Simulation summary

BaCa2LaIr (space group P4/mmm, #123)
functional: MACE-MPA-0 (machine-learned potential)
lowest optical phonon at the zone centre (negative if imaginary): 30.58 cm⁻¹

RhBiSe (space group P213, #198), at 10 GPa
functional: PET-OMat-S (machine-learned potential)
lowest optical phonon at the zone centre (negative if imaginary): 71.69 cm⁻¹

Ti3Pt2PdIn2Al (space group Amm2, #38)
functional: SevenNet-l3i5 (machine-learned potential)
lowest optical phonon at the zone centre (negative if imaginary): 50.17 cm⁻¹

trigonal silver dicyanamide (space group P3121, #152), uniaxial ε_[1-100] = +3%, ε⊥ = 0
functional: r2SCAN
lowest optical phonon at the zone centre (negative if imaginary): 10.95 cm⁻¹
mean electronic relative permittivity: 3.524
long-wavelength refractive index (mean over directions): 1.877

copper selenophosphate (space group P-43m, #215), (001) plane strained biaxially by +0.5%
functional: PBEsol
lowest optical phonon at the zone centre (negative if imaginary): 58.19 cm⁻¹

Y3Zn2In (space group P4/mmm, #123)
functional: SevenNet-0 (machine-learned potential)
lowest optical phonon at the zone centre (negative if imaginary): 54.18 cm⁻¹

half-Heusler MgAuSn
functional: LDA
lowest optical phonon at the zone centre (negative if imaginary): 137.1 cm⁻¹

InGa5Sb6 (space group R3, #146)
functional: r2SCAN
lowest optical phonon at the zone centre (negative if imaginary): 39.21 cm⁻¹

AgTeF6 (space group Fm-3m, #225), (111) plane strained biaxially by +2.4%
functional: r2SCAN
lowest optical phonon at the zone centre (negative if imaginary): 31.88 cm⁻¹

AgCuIn (space group I4mm)
functional: PET-MAD-S 1.6 (machine-learned potential)
lowest optical phonon at the zone centre (negative if imaginary): 110.1 cm⁻¹

KCu2VO4 (space group I-42m, #121)
functional: SOGGA11
lowest optical phonon at the zone centre (negative if imaginary): -79.73 cm⁻¹

CuScSiTe4 (space group I-4, #82)
functional: LDA
lowest optical phonon at the zone centre (negative if imaginary): 37.54 cm⁻¹

rubidium niobate (space group P4mm, #99)
functional: r2SCAN
lowest optical phonon at the zone centre (negative if imaginary): 113.7 cm⁻¹
mean electronic relative permittivity: 3.890
long-wavelength refractive index (mean over directions): 1.972
birefringence (extraordinary less ordinary index): -0.305

Ti2Hf5C7 (space group R3m, #160)
functional: HSE06
lowest optical phonon at the zone centre (negative if imaginary): 43.08 cm⁻¹

Ba3FeBi2O9 (space group P-3m1, #164), shear strain of +2.25% between the [11-20] and [1-100] directions
functional: PET-OMat-S (machine-learned potential)
lowest optical phonon at the zone centre (negative if imaginary): 51.73 cm⁻¹

Cs2BaCaZnSe4 (space group Cm, #8), (010) plane strained biaxially by +2%
functional: PBEsol
lowest optical phonon at the zone centre (negative if imaginary): 24.61 cm⁻¹
mean electronic relative permittivity: 4.572
long-wavelength refractive index (mean over directions): 2.138